DFT results

With PBEsol, we obtain for V3CuO8 (space group C2/m) ((010) biaxial strain, ε = -0.5%) (remark: doubtful: the result may have an error that comes from the set-up or the analysis) a magnetic moment of 0.00 Bohr magnetons per atom.
With MS1, we obtain for MnCd3S3Se (space group Amm2) ((001) biaxial strain, ε = +1%) a magnetic moment of 0.62 Bohr magnetons per atom.